Calculated properties

- Pd₆AuCu [No. 123], ε_[001] = -2.4%, uniaxial: DFT-LDA (remark: doubtful) density of states within about 0.2 eV of the Fermi level 1.056 states/eV per atom
- ordered Mg₀.₂₅Zn₀.₇₅Co [No. 123]: TM density of states within about 0.2 eV of the Fermi level 0.866 states/eV per atom, spin polarisation near the Fermi level -72.54 %, largest spin moment on one atom 1.521 μB